Calculated properties

1. diffusion of the Co self-interstitial along the Σ3 (112)[1-10] symmetric tilt grain boundary in fluorite CoSi2: DFT-r2SCAN (remark: not checked against measurements; not relaxed in its magnetic state) defect formation energy at the boundary minus that of the same defect in bulk CoSi2 -0.27 eV
2. adsorbate-free Mo(110), reaction W(CO)5* → W(CO)4* + CO* (further dissociation; following W(CO)6 → W(CO)5* + CO*; the grafted W is bonded to four Mo of the surface), cell cross-section 1.12 nm² parallel to the surface: r2SCAN+rVV10 (remark: the initial surface has a lower form) zero-point vibrational energy (ZPVE) correction to the reaction energy -0.03 eV
3. bare tetragonal W2N(001), of the β-Mo2N type, aniline adsorbed, lateral cell area 1.46 nm², under 10 Pa of gas: transition-state theory on r2SCAN+rVV10 (remark: not checked against measurements; the slab has a lower form) log10 of the equilibrium fractional coverage by the intact molecule at 250 °C, ignoring reactions 0.0
4. β-Si3N4(0001) (NH2: 6.0 nm⁻², NH: 6.0 nm⁻²), band of the scissor of NH2 bonded to Si (7 modes per cell) at the reacting site before the step N-H* + MoCl5 → N-MoCl4* + HCl, cell covering 1.5 square nanometres: r2SCAN+rVV10 (remark: such values missed their lab check in r2SCAN+rVV10) ω_harm (intensity-weighted mean) 1533 1/cm, harmonic vibrational frequency upon H-to-D isotopic substitution 1147 1/cm
5. two-layer vdW heterostructure stacked AbA BcB with WSe2 beneath MoSSe (S-Mo-Se from the bottom), anion positions in capital letters, lowest plane first, strained to remove the lattice mismatch: rev-vdW-DF2 in Quantum ESPRESSO on VASP's geometries (remark: not checked against measurements; a Janus layer's step is sensitive to this code's pseudopotentials) electrostatic potential difference (vacuum above minus vacuum below) 462.6 mV
6. elementary step SiH(CH3)3* → SiH(CH3)2* + CH3* on Ru(0001) at an Si precoverage of 11.8 nm⁻², 1.02 nm² of surface per periodic cell: harmonic transition-state theory on r2SCAN+rVV10//rev-vdW-DF2 (remark: the same calculation in rev-vdW-DF2 missed its lab check on clean surfaces' barriers; the surface itself rearranges; the layer rearranges into a lower form than its reference; the barrier may be too high, as the path starts above the reactants' lowest state; counts from the reactant's rearranged layer; the top may be too high, as its layer is in a higher form than the reactant's; may be too fast, as any rise to the separated fragments isn't counted) log₁₀ of the forward rate constant k_f (s⁻¹) at 200 °C -2.1, log₁₀ of the forward rate constant k_f (s⁻¹) at 300 °C 0.3, log₁₀ of the forward rate constant k_f (s⁻¹) at 400 °C 1.9
7. CHCC* dissociation into CHC* and C* on Ir(211): harmonic transition-state theory on optB88-vdW//rev-vdW-DF2 (remark: the same calculation in rev-vdW-DF2 missed its lab check on barriers) log₁₀ of the forward rate constant k_f (s⁻¹) at 200 °C 0.9, log₁₀ of the forward rate constant k_f (s⁻¹) at 300 °C 3.0, log₁₀ of the forward rate constant k_f (s⁻¹) at 400 °C 4.4, log10 of the reverse rate constant in s⁻¹ at 300 °C, per site at unit coverages -2.5
8. methylated a-SiO2 (SiOCH model) with 2.8 Si-CH3 and 1.4 OH per nm², reaction O-H* + Ru(dmbd)(CO)3 → O-Ru(CO)3(dmbd·H)* (Ru(dmbd)(CO)3 = tricarbonyl(2,3-dimethylbutadiene)ruthenium) at a full inhibitor layer of acetic acid (bound by AcOH + OH* → C2H3O2* + H2O; 0.7 per nm²), lateral cell area 1.45 nm², under 10 Pa of gas: transition-state theory on ωB97M-V//r2SCAN+rVV10 (remark: not checked against measurements; an unconfirmed saddle; one patch of a glass that a learned potential made; the slab may have a lower form; with estimated vibrations) log10 of the surface reaction rate constant relative to the adsorbed state, k in s⁻¹, T = 250 °C -10.4